Calculated properties

Task: estimate the HSE06 result for a Vac_Zn center in kesterite Ag2ZnGeS4 (remark: further charges may be stable).
Answer: (2+/0) transition level above the valence band 0.27 eV, (2+/0) transition level below the conduction band 1.89 eV, (0/2−) transition level above the valence band 0.77 eV and (0/2−) transition level below the conduction band 1.39 eV

Q: What does r²SCAN with HSE06 band edges give for a Vac_O center in titanite-type CaGe2O5 [C2/c] (4e Wyckoff site, (x, y, z) = (0, 0.07, 0.25)) (remark: further charges may be stable)?
A: The (2+/0) transition level above the valence band is 2.90 eV, the (2+/0) transition level below the conduction band is 1.73 eV, the (0/2−) transition level above the valence band is 4.13 eV and the (0/2−) transition level below the conduction band is 0.49 eV.

Q: What does HSE06 give for a C_O center in zinc diselenite (ZnSe2O5) [Pbcn] (4c site (0, 0.43, 0.25)) (remark: further charges may be stable)?
A: The (4+/3+) transition level above the valence band is 0.88 eV, the (4+/3+) transition level below the conduction band is 3.53 eV, the (3+/2+) triple donor level above the valence band is 1.05 eV, the (3+/2+) triple donor level below the conduction band is 3.36 eV, the (2+/+) double donor level above the valence band is 1.37 eV and the (2+/+) double donor level below the conduction band is 3.03 eV.

Task: estimate the HSE06 result for a Vac_O center in BaGa4O7 [Pmn21] (crystallographic site 4b, atomic coordinates (0.13, 0.72, 0.86)) (remark: further charges may be stable).
Answer: (2+/0) transition level above the valence band 2.79 eV and (2+/0) transition level below the conduction band 1.79 eV